Compound & Symmetry & expt. & Method & Result \\
\hline
TmKRb$_{2}$F$_{6}$ & C2/m, no. 12 & - & r²SCAN shifted to the HSE06 gap & refractive index extrapolated to infinite wavelength 1.42; high-frequency dielectric constant 2.01; n at 589 nm 1.42; long-wavelength birefringence 0.003; optical birefringence at 589 nm 0.003; constringence 100 \\
C$_{9}$H$_{20}$Cl$_{2}$O$_{4}$Ti & P$\bar{1}$, no. 2 & - & r²SCAN+rVV10 shifted to the HSE06 gap & refractive index extrapolated to infinite wavelength 1.66; high-frequency dielectric constant 2.77; n at 589 nm 1.69; long-wavelength birefringence 0.074; optical birefringence at 589 nm 0.082; constringence 32 \\
Sr$_{2}$GeP$_{2}$ & P2$_{1}$/c, no. 14 & - & r²SCAN+rVV10 shifted to the HSE06 gap & refractive index extrapolated to infinite wavelength 3.15; high-frequency dielectric constant 9.90; n at 589 nm 3.42; long-wavelength birefringence 0.277; optical birefringence at 589 nm 1.730; direct-transition absorption onset at α = 1 × 10⁴ cm⁻¹ 1.40 eV \\
SrCaZnSbAs & Cmc21 & - & r²SCAN+rVV10 shifted to the HSE06 gap & refractive index extrapolated to infinite wavelength 3.05; high-frequency dielectric constant 9.28; n at 589 nm 3.86; long-wavelength birefringence 0.226; optical birefringence at 589 nm 0.420; direct-transition absorption onset at α = 1 × 10⁴ cm⁻¹ 1.84 eV \\
AmRbGeS$_{4}$ & P2$_{1}$, no. 4 & - & r²SCAN+rVV10 shifted to the HSE06 gap & refractive index extrapolated to infinite wavelength 2.19; high-frequency dielectric constant 4.78; n at 589 nm 2.45; long-wavelength birefringence 0.148; optical birefringence at 589 nm 0.358; direct-transition absorption onset at α = 1 × 10⁴ cm⁻¹ 2.10 eV \\
indium phosphate (InPO$_{4}$) & I4$_{1}$/amd, no. 141 & InPO4 (orthorhombic, Cmcm): refractive index 1.623 (greatest principal value) & r²SCAN shifted to the HSE06 gap & refractive index extrapolated to infinite wavelength 1.76; high-frequency dielectric constant 3.08; n at 589 nm 1.77; long-wavelength birefringence 0.054; optical birefringence at 589 nm 0.054; constringence 66 \\
Ni$_{2}$NaAtO$_{6}$ & R3, no. 146 & - & r²SCAN+U shifted to the HSE06 gap & refractive index extrapolated to infinite wavelength 2.29; high-frequency dielectric constant 5.23; n at 589 nm 2.74; long-wavelength birefringence 0.092; optical birefringence at 589 nm 0.184; direct-transition absorption onset at α = 1 × 10⁴ cm⁻¹ 1.86 eV \\
TaOI$_{2}$Br & C2/m, no. 12 & - & r²SCAN+rVV10 shifted to the HSE06 gap & refractive index extrapolated to infinite wavelength 2.47; high-frequency dielectric constant 6.12; n at 589 nm 2.85; long-wavelength birefringence 0.321; optical birefringence at 589 nm 0.569; direct-transition absorption onset at α = 1 × 10⁴ cm⁻¹ 2.25 eV \\
ZnCsI$_{3}$ & Cmc2$_{1}$, no. 36 & - & r²SCAN shifted to the HSE06 gap + SOC & refractive index extrapolated to infinite wavelength 1.95; high-frequency dielectric constant 3.80; n at 589 nm 2.01; long-wavelength birefringence 0.068; optical birefringence at 589 nm 0.081; constringence 20 \\
C$_{21}$H$_{14}$BrNO & P$\bar{1}$, no. 2 & - & r²SCAN+rVV10 shifted to the HSE06 gap & refractive index extrapolated to infinite wavelength 1.99; high-frequency dielectric constant 3.97; n at 589 nm 2.27; long-wavelength birefringence 0.689; optical birefringence at 589 nm 1.092; direct-transition absorption onset at α = 1 × 10⁴ cm⁻¹ 2.31 eV \\
Rb2Zn2AsP & P-6m2 & - & r²SCAN+rVV10 shifted to the HSE06 gap & refractive index extrapolated to infinite wavelength 2.69; high-frequency dielectric constant 7.23; n at 589 nm 3.11; long-wavelength birefringence 0.728; optical birefringence at 589 nm 1.115; direct-transition absorption onset at α = 1 × 10⁴ cm⁻¹ 1.24 eV \\
NbLiCs$_{2}$S$_{4}$ & P$\bar{1}$, no. 2 & - & r²SCAN+rVV10 shifted to the HSE06 gap & refractive index extrapolated to infinite wavelength 2.10; high-frequency dielectric constant 4.41; n at 589 nm 2.22; long-wavelength birefringence 0.055; optical birefringence at 589 nm 0.066; constringence 11 \\
OsTl$_{3}$Br$_{7}$ & P1, no. 1 & - & r²SCAN+rVV10 shifted to the HSE06 gap & refractive index extrapolated to infinite wavelength 2.42; high-frequency dielectric constant 5.85; n at 589 nm 2.67; long-wavelength birefringence 0.295; optical birefringence at 589 nm 0.605; direct-transition absorption onset at α = 1 × 10⁴ cm⁻¹ 1.36 eV \\
Np$_{3}$YNa$_{4}$Se$_{8}$ & R$\bar{3}$m, no. 166 & - & r²SCAN+rVV10 shifted to the HSE06 gap & refractive index extrapolated to infinite wavelength 2.49; high-frequency dielectric constant 6.19; n at 589 nm 3.01; long-wavelength birefringence 0.342; optical birefringence at 589 nm 0.848; direct-transition absorption onset at α = 1 × 10⁴ cm⁻¹ 1.91 eV \\
C14H16N2O2S & P-1 & - & r²SCAN+rVV10 shifted to the HSE06 gap & refractive index extrapolated to infinite wavelength 1.81; high-frequency dielectric constant 3.27; n at 589 nm 1.87; long-wavelength birefringence 0.170; optical birefringence at 589 nm 0.227; constringence 17 \\
ZnCa$_{2}$PN & P2$_{1}$/m, no. 11 & - & r²SCAN shifted to the HSE06 gap & refractive index extrapolated to infinite wavelength 2.65; high-frequency dielectric constant 7.01; n at 589 nm 2.95; long-wavelength birefringence 0.232; optical birefringence at 589 nm 0.354; direct-transition absorption onset at α = 1 × 10⁴ cm⁻¹ 2.42 eV \\